DFT results

Crystal  Space group  System  Theory  Remark  Result  observed
ordered Sc₀.₅In₀.₂₅Al₀.₂₅N  R-3m  -  GGA-PBEsol  -  formation energy -1.23 eV/atom  -
InAuSeTe  R3m  substitutional Cd on the In site, substituted fraction x = 1/7  GGA-PBE  -  lattice constant a 4.513 Å; lattice constant c 21.84 Å; mean distance from the doped site to its 4 nearest neighbours 2.831 Å; change in volume per atom -0.905 %  -
ordered Mg₀.₂₅Cd₀.₂₅Zn₀.₅O  Pm  -  GGA-PBE  -  formation energy -1.62 eV/atom  -
willemite-II Si3N4  I-43d  neutral N interstitial, 28-atom cell, N-rich  MACE-MPA-0 (machine-learned potential)  -  formation energy 4.59 eV  -
Si  -  neutral Si vacancy, 32-atom simulation cell, with respect to the elemental phases  WC  doubtful: it includes the strain energy of another functional's geometry  formation energy 3.70 eV  Si (Fd-3m): vacancy formation energy = 4 eV (high-purity bulk, annealed in hydrogen)
ZrTiSeS5  Pm  sheet, 1 layer  vdW-DF-cx  doubtful: it includes the strain energy of another functional's geometry  formation energy -1.19 eV/atom  -
ordered Sn₀.₅Si₀.₅O₂  P-42₁m  neutral Si-site vacancy, 24-atom simulation cell  GGA-PBE  -  net spin moment of the cell 4 μB; largest spin moment on one atom 0.586 μB  -
Al₂GaN₃  P3m1  substitutional Cd on the Ga site, substituted fraction x = 1/4  RPBE  doubtful  net spin moment of the cell 1 μB  -
AlLiS₂  P3m1  (11-20) face, 11.3 Å thick  PBEsol+D3  -  calculated band gap 2.30 eV  -
AuLiAsCl  Pmmn  (010) face, 11.9 Å thick  GGA-PBE  -  work function 4.84 eV  -
Bi4SeTe5  -  sheet  HSE06+D3(BJ)  -  electron affinity 4.38 eV  -
GaScP₂O₈  P-4  -  GGA-PBEsol  doubtful: the cell and its end members may not have kept one structure  energy of mixing from ScPO4 and GaPO4 in the I-4 structure 14.10 meV/atom  -
tetragonal scheelite VBiO₄  -  neutral vanadium-site vacancy, 24-atom simulation cell, with respect to the elemental phases  r²SCAN  -  formation energy 14.98 eV  -
ordered InP₀.₈As₀.₂  R3m  (11-20) face, 6.4 Å thick  r²SCAN  -  ionization energy 5.36 eV  -
t-HfO₂  -  substitutional Ta on the Hf site, (001)-oriented, in-plane biaxial strain of -2%, 1 of 8 sites doped  GGA-PBE  -  net spin moment of the cell 1 μB; largest spin moment on one atom 0.698 μB  -
Cu₂LaGe₂  I4/mmm  substitutional Zn on the Ge site, substituted fraction x = 1/10  GGA-PBEsol  -  density of states within about 0.4 eV of the Fermi level 0.331 states/eV per atom  -